DFT results

* Y6WO12 [R-3]: HSE theoretical minimum direct band gap 4.562 eV, median of the optical transition energies 10.28 eV
* CBrN [Pmmn], +0.8% biaxial strain in the (010) plane: HSE06+D3 theoretical minimum direct band gap 6.524 eV, strain-induced change in total energy 0.139 meV per atom, average of the two in-plane principal stresses (tension taken as positive) 0.219 GPa
* Ca2UP2O10 [C2/m]: HSE theoretical minimum direct band gap 4.137 eV
* monoclinic In₂Cu₂Te₃S [No. 5]: HSE theoretical minimum direct band gap 1.023 eV
* trigonal PtSn₂ZrS₈ [No. 156], uniaxial strain ε = +3% along [11̄00]: HSE theoretical minimum direct band gap 1.963 eV
* monoclinic Pt₂CaSrO₆ [No. 12]: optB86b-vdW theoretical minimum direct band gap 1.064 eV
* orthorhombic C₆H₆O₇ [No. 19]: GW (G0W0@r2SCAN) theoretical minimum direct band gap 8.134 eV
* tetragonal lanthanum chromate(V) [No. 88], collinear AFM, moments changing sign from one (001) plane to the next: HSE theoretical minimum direct band gap 2.436 eV, highest spin magnetic moment among all atomic sites 0.989 μ_B
* orthorhombic chlorine [No. 64]: HSE06+D3 theoretical minimum direct band gap 4.405 eV
* hexagonal krypton [No. 194], at a pressure of 8 GPa: HSE06+D3 theoretical minimum direct band gap 9.307 eV, enthalpy relative to the fcc phase -0.13 meV per atom [expt.: Kr (solid, Fm-3m) at ambient pressure: band gap = 11.61 eV]
* rhombohedral Ag₃KRb₂Sb₂ [No. 166], biaxial ε_∥ = +2%, (101̄0) plane: evGW@r2SCAN theoretical minimum direct band gap 2.192 eV
* monoclinic GaNaAs [No. 12]: HSE theoretical minimum direct band gap 0.953 eV
* orthorhombic Hg₂PbSTe₂ [No. 44]: GW (G0W0@r2SCAN) theoretical minimum direct band gap 1.209 eV
* tetragonal NiRuTi₂As₂ [No. 122]: HSE theoretical minimum direct band gap 1.071 eV
* tetragonal Zn₃Se₂Te [No. 119], uniaxial [100] strain of +3%, laterally clamped: PBE0-1/3 theoretical minimum direct band gap 2.992 eV, median of the optical transition energies 7.092 eV
* monoclinic SnAl₂ZnN₄ [No. 6], biaxial ε_∥ = +2%, (001) plane: GW (G0W0@PBE) theoretical minimum direct band gap 1.752 eV